Simulation summary

HfTi2Ga2 in P4/mbm
functional: HSE06
electronic density of states near the Fermi level (within about 0.2 eV): 0.734 states/eV per atom

Ba2Cu4SnGe3 in P-4m2, #115, V_Ba (q = 0), 30-atom simulation cell
functional: HSE06
electronic density of states near the Fermi level (within about 0.4 eV): 0.415 states/eV per atom

ZrIr2Si in Cmcm, (001) surface, 13.8 Å film
functional: PBEsol
electronic density of states near the Fermi level (within about 0.2 eV): 0.687 states/eV per atom

PdCuAu3 in Cm, #8
functional: EAM (force field)
polycrystalline transverse sound velocity: 1.487 km/s
Debye temperature from elastic wave velocities: 200.7 K

Hf2Nb3C2N3 in C2/m, #12
functional: r2SCAN
min. internuclear distance: 2.172 angstrom

BeZn2Hg2Te5 in P1, #1
functional: r2SCAN
volume: 30 Å^3/atom

Heusler TaCo2Al, As_Al, substituted fraction x = 1/8
functional: PBEsol
substitutional energy: 1.5 eV

BaSrHfNbO6 in F-43m, #216, N_O, substituted fraction x = 1/24
functional: PBEsol
substitutional energy: 2.6 eV